First-principles data

Compound & System & Functional & Binding energy of a single interstitial B atom [eV] & V(host + one B atom) − V(host) [Å³] & net cell magnetic moment change ΔM for one added B atom [μ_B] \\
\hline
L12 YPd$_{3}$ & $\mathrm{B_{i}}$ & r2SCAN & 1.47 & 6.2 & 0.00 \\